| Crystal | Symmetry | System | Theory | Remark | Result |
|---|---|---|---|---|---|
| Zn4SeS3 | P-43m | Cl on the S site (Cl_S), an ordered alloy | G0W0@r2SCAN + r2SCAN relaxation energies | the host's gap may be too narrow; not converged with the cell's size; not checked against measurements | (+1/-1) thermodynamic transition level above the valence band edge 3.19 eV |
| zircon-type HfSiO4 | - | N-La pair (N_O–La_Hf), in its lowest form at each charge | HSE06 hybrid DFT | the pair may not be bound; not checked against measurements | (-1/-2) thermodynamic transition level above the valence band edge 3.07 eV; linear pressure coefficient of ε(-1/-2) − E_VBM 10 meV/GPa; rate of change with pressure of E_C − E_T for the (-1/-2) level 14 meV/GPa |